antimony(III) telluride, 2D sheet / PBEsol / valence band maximum below the vacuum level: 4.9 eV
molybdenum disulphide, 2D sheet, +1% uniaxial strain along the shortest lattice vector / HSE06 / valence band maximum below the vacuum level: 6.4 eV
GeSb2Se2Te2, 2D sheet, in-plane strain: +0.75%, biaxial / PBE (remark: doubtful) / valence band maximum below the vacuum level: 5.8 eV
BiSbSe3, 2D sheet / HSEsol / valence band maximum below the vacuum level: 6.1 eV
ZnTeO4, 2D sheet / PBE / valence band maximum below the vacuum level: 8.1 eV
MnBi2Te4, sheet, +1.5% biaxial strain in its plane / PBEsol / valence band maximum below the vacuum level: 4.8 eV
Bi2Te2Se, 2D sheet / r²SCAN+D3(BJ) / valence band maximum below the vacuum level: 5.6 eV
ReVS4, 2D sheet / PBEsol / valence band maximum below the vacuum level: 5.7 eV
Sb2S3, sheet / r²SCAN+D3(BJ) / valence band maximum below the vacuum level: 5.8 eV
ordered Sn0.75Ge0.25S2, 2D sheet, +1% uniaxial strain along the shortest lattice vector / PBE / valence band maximum below the vacuum level: 7.0 eV
ordered Hg0.5Zn0.5Cl2, 2D sheet, +3% in-plane uniaxial strain perpendicular to the shortest lattice vector / PBE / valence band maximum below the vacuum level: 7.6 eV
TiSSe, sheet, on the lattice of SnSSe / PBE (remark: doubtful) / valence band maximum below the vacuum level: 5.7 eV
Hf2TiSnS8, sheet, +1.6% biaxial strain in its plane / PBE / valence band maximum below the vacuum level: 6.4 eV
indium monosulfide, 2D sheet / r2SCAN / valence band maximum below the vacuum level: 6.6 eV
ordered InSe0.5S0.5, 2D sheet / PBEsol+SOC (remark: doubtful) / valence band maximum below the vacuum level: 6.3 eV
Sn2GeSe6, 2D sheet, in-plane strain: +3%, biaxial / HSE06@PBE / valence band maximum below the vacuum level: 6.5 eV
Sb2Se2Te, 2D sheet, in-plane strain: +3%, biaxial / LDA (remark: doubtful) / valence band maximum below the vacuum level: 5.7 eV
W3MoS8, sheet, -2% uniaxial strain in its plane, at right angles to a shortest lattice vector / PBEsol / valence band maximum below the vacuum level: 5.8 eV
ScSbSe3, 2D sheet / LDA (remark: doubtful) / valence band maximum below the vacuum level: 6.4 eV
WSeTe, 2D sheet / HSE06 / valence band maximum below the vacuum level: 5.1 eV
ordered Mo0.25W0.75Se1.5Te0.5, 2D sheet, +2% in-plane uniaxial strain perpendicular to the shortest lattice vector / HSE06@PBE (remark: doubtful) / valence band maximum below the vacuum level: 4.9 eV
HfSSe, 2D sheet / PBE+SOC / valence band maximum below the vacuum level: 5.6 eV
phosphorus, 2D sheet / PBEsol / valence band maximum below the vacuum level: 4.9 eV
Sc2Se2Te, 2D sheet, in-plane strain: -1.5%, biaxial / HSE03 (remark: doubtful) / valence band maximum below the vacuum level: 5.6 eV
ordered W0.5Mo0.5Te2, 2D sheet, in-plane strain: +0.5%, biaxial / PBEsol / valence band maximum below the vacuum level: 4.8 eV
indium monoselenide, 2D sheet / PBE+D4 / valence band maximum below the vacuum level: 6.0 eV
GST124, 2D sheet / LDA (remark: doubtful) / valence band maximum below the vacuum level: 5.4 eV
ordered WS1.5Se0.5, 2D sheet / PBEsol (remark: doubtful) / valence band maximum below the vacuum level: 5.4 eV
HfZrS4, sheet, +3.6% uniaxial strain along a shortest lattice vector / LDA / valence band maximum below the vacuum level: 6.6 eV
InTe, sheet, on the lattice of InSe / HSEsol / valence band maximum below the vacuum level: 5.3 eV
Bi3GaIn2S9, 2D sheet / PW91 (remark: doubtful) / valence band maximum below the vacuum level: 6.3 eV
BiSb3Se2Te4, sheet / PBE / valence band maximum below the vacuum level: 5.1 eV